| formula | space group | system | functional | remark | result |
|---|---|---|---|---|---|
| B2 RuAl | Pm-3m | Cr on Al's site | PBEsol | not checked against measurements | formation energy relative to the unstrained crystal at -1.5% hydrostatic volume strain -33 meV; formation energy relative to the unstrained crystal at +1.5% hydrostatic volume strain 34 meV; formation energy relative to the unstrained crystal at -2% biaxial strain in the (001) plane -45 meV; formation energy relative to the unstrained crystal at +2% biaxial strain in the (001) plane 54 meV; ΔE_f at -1% strain under uniaxial stress along [100] -8 meV; ΔE_f at +1% strain under uniaxial stress along [100] 8 meV |
| beta-Ga2O3 | - | Be replacing Ga (Be_Ga), lowest-energy configuration for each charge state | HSE06 | not checked against measurements | hydrostatic strain-induced shift in formation energy for charge state q = -1 at ΔV/V = -1.5%, with E_F at the valence band maximum -124 meV; hydrostatic strain-induced shift in formation energy for charge state q = -1 at ΔV/V = +1.5%, with E_F at the valence band maximum 114 meV; strain-induced shift in formation energy under -2% in-plane biaxial strain on (001), q = -1, E_F = E_VBM -219 meV; strain-induced shift in formation energy under +2% in-plane biaxial strain on (001), q = -1, E_F = E_VBM 102 meV; strain-induced shift in formation energy for charge state q = -1 with E_F at the valence band maximum, uniaxial stress along [100], ε = -1% -11 meV; strain-induced shift in formation energy for charge state q = -1 with E_F at the valence band maximum, uniaxial stress along [100], ε = +1% 7 meV |
| B1 MgO | - | Hg replacing Mg (Hg_Mg), lowest-energy configuration for each charge state | HSE06 | the supercell may bias an open shell's anisotropy; not checked against measurements | hydrostatic strain-induced shift in formation energy for charge state q = +2 at ΔV/V = -1.5%, with E_F at the valence band maximum 181 meV; hydrostatic strain-induced shift in formation energy for charge state q = +2 at ΔV/V = +1.5%, with E_F at the valence band maximum -175 meV; change in defect formation energy at -2% biaxial strain in the (001) plane, most favorable orientation, charge state +2, Fermi level at the VBM 448 meV; change in defect formation energy at +2% biaxial strain in the (001) plane, most favorable orientation, charge state +2, Fermi level at the VBM -242 meV; ΔE_form (-1% strain, uniaxial stress ∥ [110], q = +2, E_F at VBM, most stable orientation) 142 meV; ΔE_form (+1% strain, uniaxial stress ∥ [110], q = +2, E_F at VBM, most stable orientation) 15 meV |
| diamond cubic Si | Fd-3m | Zn on Si's site next to interstitial O, in its lowest form at each charge | HSE06 | - | change in defect formation energy at -1.5% volumetric strain under hydrostatic deformation, charge state 0 61 meV; change in defect formation energy at +1.5% volumetric strain under hydrostatic deformation, charge state 0 -61 meV; change in defect formation energy at -2% biaxial strain in the (001) plane, most favorable orientation, charge state 0 -194 meV; change in defect formation energy at +2% biaxial strain in the (001) plane, most favorable orientation, charge state 0 -257 meV; ΔE_form (-1% strain, uniaxial stress ∥ [110], q = 0, most stable orientation) -162 meV; ΔE_form (+1% strain, uniaxial stress ∥ [110], q = 0, most stable orientation) -76 meV |
| sinoite (Si2N2O) | - | O-vacancy pair (O_N–V_N), lowest-energy configuration for each charge state | HSE06 | not checked against measurements | change in defect formation energy at -1.5% volumetric strain under hydrostatic deformation, charge state 0 -36 meV; change in defect formation energy at +1.5% volumetric strain under hydrostatic deformation, charge state 0 23 meV; formation energy at -2% (001) biaxial strain relative to the unstrained crystal, q = 0 201 meV; formation energy at +2% (001) biaxial strain relative to the unstrained crystal, q = 0 -330 meV; strain-induced shift in formation energy for charge state q = 0, uniaxial stress along [100], ε = -1% 11 meV; strain-induced shift in formation energy for charge state q = 0, uniaxial stress along [100], ε = +1% -22 meV |
| 4H-SiC | P63mc | Co replacing Si (Co_Si), lowest-energy configuration for each charge state | HSE06 | the spin is unsure; not checked against measurements | hydrostatic strain-induced shift in formation energy for charge state q = -1 at ΔV/V = -1.5%, with E_F at the valence band maximum 82 meV; hydrostatic strain-induced shift in formation energy for charge state q = -1 at ΔV/V = +1.5%, with E_F at the valence band maximum -82 meV; strain-induced shift in formation energy under -2% in-plane biaxial strain on (001), q = -1, E_F = E_VBM 98 meV; strain-induced shift in formation energy under +2% in-plane biaxial strain on (001), q = -1, E_F = E_VBM -302 meV; ΔE_form (-1% strain, uniaxial stress ∥ [100], q = -1, E_F at VBM, most stable orientation) -45 meV; ΔE_form (+1% strain, uniaxial stress ∥ [100], q = -1, E_F at VBM, most stable orientation) -85 meV |
| Rh | Fm-3m | substitutional S impurity (S_Rh) | PBEsol | this method missed its lab check | formation energy relative to the unstrained crystal at -1.5% hydrostatic volume strain 35 meV; formation energy relative to the unstrained crystal at +1.5% hydrostatic volume strain -45 meV; E_f(ε) − E_f(0) for biaxial strain ε = -2% in the (111) plane, most favorable orientation -14 meV; E_f(ε) − E_f(0) for biaxial strain ε = +2% in the (111) plane, most favorable orientation -163 meV; formation energy at -1% strain under [100] uniaxial stress relative to the unstrained crystal, energetically most favourable orientation -4 meV; formation energy at +1% strain under [100] uniaxial stress relative to the unstrained crystal, energetically most favourable orientation -36 meV |
| cubic InP | F-43m | P antisite on the In site (P_In), lowest-energy configuration for each charge state | HSE06 | - | hydrostatic strain-induced shift in formation energy for charge state q = +2 at ΔV/V = -1.5%, with E_F at the valence band maximum -85 meV; hydrostatic strain-induced shift in formation energy for charge state q = +2 at ΔV/V = +1.5%, with E_F at the valence band maximum 80 meV; change in defect formation energy at -2% biaxial strain in the (001) plane, most favorable orientation, charge state +2, Fermi level at the VBM 36 meV; change in defect formation energy at +2% biaxial strain in the (001) plane, most favorable orientation, charge state +2, Fermi level at the VBM 345 meV; ΔE_form (-1% strain, uniaxial stress ∥ [110], q = +2, E_F at VBM, most stable orientation) 76 meV; ΔE_form (+1% strain, uniaxial stress ∥ [110], q = +2, E_F at VBM, most stable orientation) 88 meV |